Relaxed structures from a DFT study of the solute In on the (110) surface of W (Im-3m); unreconstructed, with the step along [1-11], on the vicinal (5 4 -1) surface with terraces 11.6 Å wide, one In per 8.2 Å of step

They can include metastable forms, forms that only their symmetry keeps from distorting, and reference structures, such as a clean host or a free molecule. Many lattices were held, and may come from another functional.

A slab (1 In and 68 W atoms), relaxed in PBEsol with the first 33 atoms held:
69
Lattice="8.2008 0 0 0 11.8105 0 0 0 24.7" pbc="T T F"
W 0.911 7.592 5.492
W 3.645 7.592 5.492
W 6.378 7.592 5.492
W 1.822 10.123 5.979
W 4.556 10.123 5.979
W 7.29 10.123 5.979
W 0 0.844 6.466
W 2.734 0.844 6.466
W 5.467 0.844 6.466
W 0.911 3.374 6.954
W 3.645 3.374 6.954
W 6.378 3.374 6.954
W 1.822 5.905 7.441
W 4.556 5.905 7.441
W 7.29 5.905 7.441
W 0 8.436 7.928
W 2.734 8.436 7.928
W 5.467 8.436 7.928
W 0.911 10.967 8.415
W 3.645 10.967 8.415
W 6.378 10.967 8.415
W 1.822 1.687 8.902
W 4.556 1.687 8.902
W 7.29 1.687 8.902
W 0 4.218 9.389
W 2.734 4.218 9.389
W 5.467 4.218 9.389
W 0.911 6.749 9.876
W 3.645 6.749 9.876
W 6.378 6.749 9.876
W 1.822 9.28 10.363
W 4.556 9.28 10.363
W 7.29 9.28 10.363
W 0.003 -0.001 10.837
W 2.739 0.002 10.839
W 5.467 11.806 10.838
W 0.911 2.54 11.311
W 3.641 2.535 11.319
W 6.376 2.529 11.319
W 1.794 5.087 11.841
W 4.529 5.08 11.838
W 7.261 5.079 11.841
W 2.697 7.6 12.329
W 5.429 7.597 12.317
W 8.163 7.598 12.325
W 0.908 10.131 12.791
W 3.635 10.125 12.788
W 6.393 10.129 12.807
W 1.812 0.832 13.272
W 4.564 0.833 13.262
W 7.298 0.833 13.269
W 0.002 3.375 13.745
W 2.731 3.385 13.753
W 5.467 3.365 13.75
W 0.893 5.932 14.3
W 3.62 5.942 14.298
W 6.363 5.915 14.292
W 7.265 8.413 14.642
W 1.817 8.485 14.686
W 4.551 8.452 14.657
W 5.407 10.958 15.148
W 2.765 11.032 15.164
W 6.43 1.618 15.616
W 0.986 1.702 15.607
W 3.689 1.67 15.602
In 8.185 10.836 15.875
W 1.879 4.147 16.037
W 4.633 4.105 16.02
W 7.364 4.111 16.014

A slab (1 In and 68 W atoms), relaxed in PBEsol with the first 33 atoms held:
69
Lattice="8.2008 0 0 0 11.8105 0 0 0 24.7" pbc="T T F"
W 0.911 7.592 5.492
W 3.645 7.592 5.492
W 6.378 7.592 5.492
W 1.822 10.123 5.979
W 4.556 10.123 5.979
W 7.29 10.123 5.979
W 0 0.844 6.466
W 2.734 0.844 6.466
W 5.467 0.844 6.466
W 0.911 3.374 6.954
W 3.645 3.374 6.954
W 6.378 3.374 6.954
W 1.822 5.905 7.441
W 4.556 5.905 7.441
W 7.29 5.905 7.441
W 0 8.436 7.928
W 2.734 8.436 7.928
W 5.467 8.436 7.928
W 0.911 10.967 8.415
W 3.645 10.967 8.415
W 6.378 10.967 8.415
W 1.822 1.687 8.902
W 4.556 1.687 8.902
W 7.29 1.687 8.902
W 0 4.218 9.389
W 2.734 4.218 9.389
W 5.467 4.218 9.389
W 0.911 6.749 9.876
W 3.645 6.749 9.876
W 6.378 6.749 9.876
W 1.822 9.28 10.363
W 4.556 9.28 10.363
W 7.29 9.28 10.363
W 0.006 0.007 10.84
W 2.739 0.003 10.833
W 5.475 0.004 10.832
W 0.905 2.547 11.314
W 3.643 2.536 11.312
W 6.372 2.545 11.314
W 1.789 5.082 11.839
W 4.512 5.081 11.845
W 7.267 5.088 11.852
W 2.693 7.587 12.333
W 5.432 7.593 12.323
W 8.175 7.583 12.343
W 0.912 10.14 12.779
W 3.654 10.135 12.772
W 6.378 10.121 12.779
W 1.838 0.841 13.261
W 4.572 0.837 13.257
W 7.301 0.854 13.262
W 2.721 3.372 13.748
W 5.46 3.368 13.745
W 8.198 3.396 13.765
W 3.583 5.917 14.326
W 6.254 5.925 14.296
W 4.552 8.482 14.662
W 7.27 8.49 14.662
W 1.884 8.611 14.655
In 0.742 6.195 15.116
W 5.463 10.974 15.147
W 8.184 11.002 15.15
W 2.733 11.012 15.173
W 0.977 1.621 15.631
W 3.707 1.632 15.627
W 6.426 1.641 15.626
W 4.619 4.061 16.046
W 7.3 4.064 16.033
W 1.966 3.945 16.098

A slab (1 In and 68 W atoms), relaxed in PBEsol with the first 33 atoms held:
69
Lattice="8.2008 0 0 0 11.8105 0 0 0 24.7" pbc="T T F"
W 0.911 7.592 5.492
W 3.645 7.592 5.492
W 6.378 7.592 5.492
W 1.822 10.123 5.979
W 4.556 10.123 5.979
W 7.29 10.123 5.979
W 0 0.844 6.466
W 2.734 0.844 6.466
W 5.467 0.844 6.466
W 0.911 3.374 6.954
W 3.645 3.374 6.954
W 6.378 3.374 6.954
W 1.822 5.905 7.441
W 4.556 5.905 7.441
W 7.29 5.905 7.441
W 0 8.436 7.928
W 2.734 8.436 7.928
W 5.467 8.436 7.928
W 0.911 10.967 8.415
W 3.645 10.967 8.415
W 6.378 10.967 8.415
W 1.822 1.687 8.902
W 4.556 1.687 8.902
W 7.29 1.687 8.902
W 0 4.218 9.389
W 2.734 4.218 9.389
W 5.467 4.218 9.389
W 0.911 6.749 9.876
W 3.645 6.749 9.876
W 6.378 6.749 9.876
W 1.822 9.28 10.363
W 4.556 9.28 10.363
W 7.29 9.28 10.363
W 2.732 0.001 10.846
W 5.463 0.003 10.842
W 0 11.807 10.839
W 0.899 2.534 11.313
W 3.628 2.544 11.333
W 6.367 2.538 11.317
W 1.79 5.08 11.845
W 4.523 5.086 11.839
W 7.258 5.081 11.833
W 2.7 7.593 12.33
W 5.429 7.597 12.333
W 8.171 7.599 12.321
W 0.904 10.119 12.796
W 3.638 10.123 12.795
W 6.371 10.121 12.8
W 1.816 0.836 13.274
W 4.553 0.835 13.273
W 7.289 0.831 13.265
W 2.73 3.365 13.746
W 5.466 3.372 13.738
W 0.011 3.374 13.753
W 0.851 5.945 14.292
W 3.608 5.895 14.319
W 6.351 5.932 14.283
W 1.817 8.451 14.676
W 4.559 8.452 14.67
W 7.295 8.451 14.683
W 2.733 10.98 15.146
W 0.003 10.973 15.168
W 5.462 10.974 15.166
W 0.9 1.632 15.608
W 6.407 1.649 15.598
W 3.659 1.694 15.619
W 4.709 4.127 15.999
W 7.33 4.084 15.994
In 1.935 4.292 16.505

A slab (1 In and 69 W atoms), relaxed in PBEsol with the first 33 atoms held:
70
Lattice="8.2008 0 0 0 11.8105 0 0 0 24.7" pbc="T T F"
W 0.911 7.592 5.492
W 3.645 7.592 5.492
W 6.378 7.592 5.492
W 1.822 10.123 5.979
W 4.556 10.123 5.979
W 7.29 10.123 5.979
W 0 0.844 6.466
W 2.734 0.844 6.466
W 5.467 0.844 6.466
W 0.911 3.374 6.954
W 3.645 3.374 6.954
W 6.378 3.374 6.954
W 1.822 5.905 7.441
W 4.556 5.905 7.441
W 7.29 5.905 7.441
W 0 8.436 7.928
W 2.734 8.436 7.928
W 5.467 8.436 7.928
W 0.911 10.967 8.415
W 3.645 10.967 8.415
W 6.378 10.967 8.415
W 1.822 1.687 8.902
W 4.556 1.687 8.902
W 7.29 1.687 8.902
W 0 4.218 9.389
W 2.734 4.218 9.389
W 5.467 4.218 9.389
W 0.911 6.749 9.876
W 3.645 6.749 9.876
W 6.378 6.749 9.876
W 1.822 9.28 10.363
W 4.556 9.28 10.363
W 7.29 9.28 10.363
W 5.467 -0.001 10.846
W 8.199 0 10.847
W 2.734 11.809 10.846
W 0.901 2.54 11.319
W 3.633 2.539 11.319
W 6.369 2.54 11.321
W 1.791 5.08 11.839
W 4.533 5.077 11.831
W 7.266 5.087 11.847
W 2.7 7.604 12.322
W 5.437 7.605 12.32
W 8.173 7.606 12.327
W 0.897 10.132 12.789
W 3.634 10.124 12.806
W 6.362 10.116 12.803
W 1.823 0.841 13.277
W 4.557 0.841 13.275
W 7.289 0.838 13.276
W 2.719 3.371 13.754
W 5.462 3.37 13.751
W 8.187 3.368 13.761
W 3.67 5.9 14.223
W 0.899 5.93 14.328
W 6.385 5.927 14.294
W 4.543 8.436 14.718
W 7.28 8.447 14.673
W 1.812 8.471 14.71
W 2.736 10.986 15.168
W 5.452 10.98 15.16
W 8.193 10.976 15.156
W 0.93 1.649 15.624
W 3.674 1.684 15.627
W 6.393 1.676 15.624
W 7.319 4.132 16.037
W 4.596 4.189 16.044
W 1.851 4.113 16.053
In 2.739 6.743 16.785

A slab (1 In and 69 W atoms), relaxed in PBEsol with the first 33 atoms held:
70
Lattice="8.2008 0 0 0 11.8105 0 0 0 24.7" pbc="T T F"
W 0.911 7.592 5.492
W 3.645 7.592 5.492
W 6.378 7.592 5.492
W 1.822 10.123 5.979
W 4.556 10.123 5.979
W 7.29 10.123 5.979
W 0 0.844 6.466
W 2.734 0.844 6.466
W 5.467 0.844 6.466
W 0.911 3.374 6.954
W 3.645 3.374 6.954
W 6.378 3.374 6.954
W 1.822 5.905 7.441
W 4.556 5.905 7.441
W 7.29 5.905 7.441
W 0 8.436 7.928
W 2.734 8.436 7.928
W 5.467 8.436 7.928
W 0.911 10.967 8.415
W 3.645 10.967 8.415
W 6.378 10.967 8.415
W 1.822 1.687 8.902
W 4.556 1.687 8.902
W 7.29 1.687 8.902
W 0 4.218 9.389
W 2.734 4.218 9.389
W 5.467 4.218 9.389
W 0.911 6.749 9.876
W 3.645 6.749 9.876
W 6.378 6.749 9.876
W 1.822 9.28 10.363
W 4.556 9.28 10.363
W 7.29 9.28 10.363
W 2.737 -0.001 10.845
W 5.47 -0.001 10.845
W 0.003 11.809 10.845
W 0.903 2.537 11.319
W 3.636 2.539 11.315
W 6.368 2.539 11.315
W 1.79 5.082 11.843
W 4.526 5.086 11.845
W 7.257 5.083 11.842
W 2.703 7.598 12.324
W 5.44 7.601 12.33
W 8.167 7.595 12.323
W 0.905 10.122 12.792
W 3.64 10.124 12.793
W 6.366 10.123 12.791
W 1.823 0.849 13.271
W 4.55 0.835 13.278
W 7.287 0.841 13.269
W 2.72 3.376 13.755
W 5.452 3.371 13.756
W 8.183 3.376 13.757
W 0.889 5.918 14.298
W 3.624 5.925 14.3
W 6.362 5.926 14.311
W 1.851 8.424 14.665
W 4.571 8.457 14.669
W 7.304 8.458 14.703
W 2.71 10.97 15.202
W 5.437 10.98 15.166
W 8.156 11.013 15.163
W 0.954 1.669 15.623
W 3.675 1.66 15.623
W 6.406 1.66 15.619
W 1.876 4.129 16.028
W 4.612 4.125 16.026
W 7.336 4.12 16.032
In 0.934 9.326 17.171
